First-principles data

Task: estimate the DFT-LDA result for NaBBr4 (Cmcm).
Answer: formation enthalpy -1.12 eV atom⁻¹

Task: estimate the MACE-MPA-0 (machine-learned potential) result for hexagonal IrTiGe (P-6m2).
Answer: formation enthalpy -0.71 eV atom⁻¹

Q: What does GGA-PBEsol give for tetragonal Sn$_{2}$Au$_{2}$Y (P4/nmm)?
A: The formation enthalpy is -0.50 eV atom⁻¹.

Task: estimate the HSE06 hybrid DFT result for monoclinic CaLi$_{2}$AsP (Cm) (remark: doubtful: it includes the strain energy of another functional's geometry).
Answer: formation enthalpy -0.90 eV atom⁻¹

Q: What does DFT-LDA give for La3Ir7Pd2 (R-3m) (remark: doubtful: it includes the strain energy of another functional's geometry)?
A: The formation enthalpy is -0.55 eV atom⁻¹.

Q: What does MACE-MPA-0 (machine-learned potential) give for rhombohedral Sn$_{3}$HfS$_{7}$Se (R3m)?
A: The formation enthalpy is -0.66 eV atom⁻¹.

Task: estimate the HSE06 hybrid DFT result for tetragonal Pd$_{2}$Ir (I4/mmm) (remark: doubtful: it includes the strain energy of another functional's geometry).
Answer: formation enthalpy 0.15 eV atom⁻¹

Q: What does N12 give for rhombohedral InKCl$_{3}$ (R-3)?
A: The formation enthalpy is -1.36 eV atom⁻¹.

Task: estimate the HSE06 hybrid DFT result for LuCoAl2 (Cmcm).
Answer: formation enthalpy -0.43 eV atom⁻¹

Q: What does MACE-MPA-0 (machine-learned potential) give for orthorhombic AlCa$_{2}$Ba (Cmcm) (remark: doubtful: it relaxed to a cell whose proportions differ from the given one's by over 8%)?
A: The formation enthalpy is -0.10 eV atom⁻¹.

Q: What does WC give for Au2Sn3 (P63/mmc) (remark: doubtful: it includes the strain energy of another functional's geometry)?
A: The formation enthalpy is -0.12 eV atom⁻¹.

Q: What does PET-OMAD-S (machine-learned potential) give for orthorhombic Be$_{4}$CdS$_{2}$Se$_{3}$ (Imm2)?
A: The formation enthalpy is -0.81 eV atom⁻¹.

Task: estimate the GGA-PBEsol result for ordered AuTe0.25Se0.25S1.5 (P1).
Answer: formation enthalpy 0.09 eV atom⁻¹

Q: What does vdW-DF-cx give for monoclinic Pd$_{4}$CuSe (C2/m) (remark: doubtful: it includes the strain energy of another functional's geometry)?
A: The formation enthalpy is -0.09 eV atom⁻¹.

Task: estimate the r2SCAN+rVV10 result for FeWS2Se2 (C2/m).
Answer: formation enthalpy -0.41 eV atom⁻¹

Q: What does MACE-MPA-0 (machine-learned potential) give for orthorhombic GaRhSc (Pnma)?
A: The formation enthalpy is -0.87 eV atom⁻¹.

Q: What does r2SCAN meta-GGA give for triclinic Fe$_{9}$O$_{10}$ (P-1) (remark: not the ground state)?
A: The formation enthalpy is -1.37 eV atom⁻¹.

Q: What does vdW-DF2 give for tetragonal Rh$_{2}$CoFe$_{5}$ (P4$_{2}$/mmc) (remark: doubtful: it includes the strain energy of another functional's geometry)?
A: The formation enthalpy is 0.06 eV atom⁻¹.

Task: estimate the TM result for monoclinic CuSc$_{4}$SeS$_{2}$ (P2/m).
Answer: formation enthalpy -1.41 eV atom⁻¹

Task: estimate the GGA-PBEsol result for MgMoF6 (Fm-3m).
Answer: formation enthalpy -2.85 eV atom⁻¹

Task: estimate the PET-OMat-S+D3(BJ) (machine-learned potential) result for PbBeZn2Se4 (lead beryllium zinc selenide) (P3m1).
Answer: formation enthalpy -0.51 eV atom⁻¹

Q: What does PET-MAD-S 1.6 (machine-learned potential) give for tetragonal Li$_{3}$Ag$_{5}$ (P4/mmm)?
A: The formation enthalpy is -0.04 eV atom⁻¹.

Q: What does r2SCAN meta-GGA give for hexagonal LaSb (P6$_{3}$/mmc)?
A: The formation enthalpy is -1.38 eV atom⁻¹.
Experiment gives LaSb (NaCl type, Fm-3m) a formation enthalpy of -70.8 kcal/mol.

Task: estimate the r2SCAN meta-GGA result for orthorhombic V$_{2}$CSn (Ama2).
Answer: formation enthalpy 0.55 eV atom⁻¹